{"compound": "Sn₄S₃Se₄Te", "space_group": "Pm, No. 6", "system": "neutral Sn vacancy (next to 4 S and 2 Se), 24-atom cell, from the pure elements", "method": "DFT (r2SCAN)", "remark": "doubtful: it includes the strain energy of another functional's geometry", "defect formation energy [eV]": 4.28}
{"compound": "Ta₂CuAl₅", "space_group": "P4/mmm, No. 123", "system": "neutral Ta vacancy (next to 12 Al), 32-atom cell, from the pure elements", "method": "PET-OMat-S (machine-learned potential)", "defect formation energy [eV]": 1.43}
{"compound": "VPd₆Sb", "space_group": "P4/mmm, No. 123", "system": "neutral Pd vacancy (next to 8 Pd and 4 Sb), 32-atom cell, from the pure elements", "method": "DFT (r2SCAN)", "defect formation energy [eV]": 0.83}
{"compound": "NbRhCo₂", "space_group": "P4/mmm, No. 123", "system": "neutral Nb on the Rh site, 32-atom cell, from the pure elements", "method": "DFT (r2SCAN)", "defect formation energy [eV]": 1.54}
{"compound": "ZrTi₂Fe₃", "space_group": "P4/mmm, No. 123", "system": "neutral Fe vacancy (next to 6 Fe, 4 Ti and 4 Zr), 54-atom cell, from the pure elements", "method": "PET-OMat-S (machine-learned potential)", "defect formation energy [eV]": 1.44}
{"compound": "Ga4Al4As7Sb", "space_group": "Cm", "system": "neutral As vacancy (site 7 of 7), 32-atom cell, from the pure elements", "method": "DFT-PBEsol", "defect formation energy [eV]": 3.27}
{"compound": "InAl7PAs7", "space_group": "Cm", "system": "neutral P-on-As antisite (site 4 of 5), 32-atom cell, from the pure elements", "method": "DFT-PBEsol", "defect formation energy [eV]": -0.20}
{"compound": "TiIrCuAl", "space_group": "F-43m, No. 216", "system": "neutral Ti on the Al site, 32-atom cell, from the pure elements", "method": "PET-OMAD-S (machine-learned potential)", "defect formation energy [eV]": 0.61}
{"compound": "YAl6", "space_group": "P4/nbm", "system": "neutral Y interstitial, 28-atom cell, Al-rich", "method": "hybrid DFT (HSE06)", "remark": "doubtful: it includes the strain energy of another functional's geometry", "defect formation energy [eV]": 1.12}
{"compound": "CuCo2O4", "space_group": "Fd-3m", "system": "neutral F interstitial, 28-atom cell, from the pure elements", "method": "hybrid DFT (HSE06)", "remark": "doubtful: it includes the strain energy of another functional's geometry", "defect formation energy [eV]": 0.77}
{"compound": "Fe₅GaAl₂", "space_group": "I4/mmm, No. 139", "system": "neutral Ga vacancy, 32-atom cell, from the pure elements", "method": "hybrid DFT (HSE06)", "remark": "doubtful: it includes the strain energy of another functional's geometry", "defect formation energy [eV]": -0.09}
{"compound": "La₈P₃NTe₄", "space_group": "R-3m, No. 166", "system": "neutral interstitial La, 32-atom cell, from the pure elements", "method": "optB88-vdW", "remark": "doubtful: it includes the strain energy of another functional's geometry", "defect formation energy [eV]": 3.32}
{"compound": "ZrTa₃Ir₄Si₄", "space_group": "Pm, No. 6", "system": "neutral Ta vacancy (next to 6 Ir, 5 Si, 2 Ta and 2 Zr), 24-atom cell, from the pure elements", "method": "r2SCAN+D3(BJ)", "defect formation energy [eV]": 3.32}
{"compound": "ordered Sn₀.₂₅Si₀.₂₅Ge₀.₅", "space_group": "Pmc2₁, No. 26", "system": "neutral Si on the Ge site (site 2 of 2), 32-atom cell, from the pure elements", "method": "SevenNet-0 (machine-learned potential)", "defect formation energy [eV]": 0.15}
{"compound": "In₃Al₅P₆Sb₂", "space_group": "Cm, No. 8", "system": "neutral Cu in an interstitial position, 48-atom cell, from the pure elements", "method": "r2SCAN+SOC", "remark": "doubtful: it includes the strain energy of another functional's geometry", "defect formation energy [eV]": 1.55}
{"compound": "SrPdSn3", "space_group": "I4mm", "system": "neutral Sn vacancy (9-fold site), 25-atom cell, from the pure elements", "method": "r2SCAN+SOC", "remark": "doubtful: it includes the strain energy of another functional's geometry", "defect formation energy [eV]": 1.20}
{"compound": "Co4B3", "space_group": "C2/c", "system": "neutral Co vacancy (site 1 of 2), 42-atom cell, B-rich", "method": "r2SCAN+rVV10", "remark": "doubtful: it includes the strain energy of another functional's geometry", "defect formation energy [eV]": 1.17}
{"compound": "Ag₃Zn₃In", "space_group": "P6₃/m, No. 176", "system": "neutral Zn on the Ag site, 28-atom cell, from the pure elements", "method": "r2SCAN+D3(BJ)+SOC", "remark": "doubtful: it includes the strain energy of another functional's geometry", "defect formation energy [eV]": 0.28}
{"compound": "Zn₅SSe₂Te₂", "space_group": "Cm, No. 8", "system": "neutral interstitial Te, 30-atom cell, from the pure elements", "method": "DFT-PBEsol", "defect formation energy [eV]": 2.50}
{"compound": "La₆YS₈", "space_group": "I4/mmm, No. 139", "system": "neutral S vacancy (5-fold site), 30-atom cell, from the pure elements", "method": "hybrid DFT (HSE06)", "remark": "doubtful: it includes the strain energy of another functional's geometry", "defect formation energy [eV]": 4.94}
{"compound": "RbAlS₂", "space_group": "C2, No. 5", "system": "neutral interstitial S, 32-atom cell, from the pure elements", "method": "DFT (r2SCAN)", "remark": "doubtful: it includes the strain energy of another functional's geometry", "defect formation energy [eV]": 0.08}
{"compound": "InGa₆Sb₇", "space_group": "P1, No. 1", "system": "neutral In on the Ga site (site 1 of 6), 28-atom cell, from the pure elements", "method": "hybrid DFT (HSE06)", "remark": "doubtful: it includes the strain energy of another functional's geometry", "defect formation energy [eV]": 0.15}
{"compound": "LaTa6Sn6", "space_group": "P6/mmm", "system": "neutral La interstitial, 26-atom cell, from the pure elements", "method": "hybrid DFT (HSE06)", "remark": "doubtful: it includes the strain energy of another functional's geometry", "defect formation energy [eV]": 2.62}
{"compound": "VZn3Ga3", "space_group": "R-3m", "system": "neutral V vacancy, 28-atom cell, from the pure elements", "method": "DFT (r2SCAN)", "defect formation energy [eV]": 2.41}